[PET-OMat-S (machine-learned potential)] Pd3In7 (Im-3m), Au substituting for Pd, 1 in 12: ΔE_sub = 0.54 eV